DFT results

When [CrF₄(H₂O)₂]⁻ + F⁻ = [CrF₅(H₂O)]²⁻ + H₂O (aqueous) is calculated with r2SCAN-D4/SMD//B3LYP-D4 with no outer waters (remark: the same calculation in ωB97M-V/SMD missed its lab check; the method's mean absolute error on like measurements is 8.8 log units), the log10 of the stability constant at 25 °C is 10.5.

When an O atom (neighbours Zn at 1.89 Å (which has 4 O), Zn at 1.94 Å (4 O), Zn at 1.98 Å (4 O), Zn at 2.08 Å (4 O)) in amorphous In-Zn oxide (In:Zn = 1:3) (defect-free, quenched sample 2) is calculated with LAK ΔSCF on r2SCAN geometries (remark: not checked against measurements; a learned potential made the glass), the E_B(O 1s) − ⟨E_B(O 1s, defect-free film)⟩ is 0.54 eV.

We ran HSE06 ΔSCF on an O atom (bonded to 1 Si at 1.61 Å, 1 Zn at 1.96 Å and 1 In at 2.31 Å; 0.1 Å into the amorphous SiO2 from the interface) in a stack of amorphous SiO2 on amorphous InGaZnO4 (model 2) (remark: atoms' shifts narrowly missed their lab check; one small model of the interface; includes this model's interface dipole) and found that its O 1s core-level shift with respect to the mean binding energy in the a-InGaZnO₄ interior is 0.34 eV.

When the intermediate in the aqueous cleavage of the Si-N bond of Si(OH)3-N(SiH3)2 (a cluster model of silicon nitride) by OH⁻ (3 further explicit waters, etchant at 1 mol/L, associative path; at this point: adduct) is calculated with ωB97M-V/SMD//B3LYP-D4, the Wiberg bond order (WBO) of the silicon–nitrogen bond to the leaving group is 0.67, the q_IAO(central Si) is 1.82 e and the partial charge on the leaving nitrogen from intrinsic atomic orbital analysis is -1.33 e.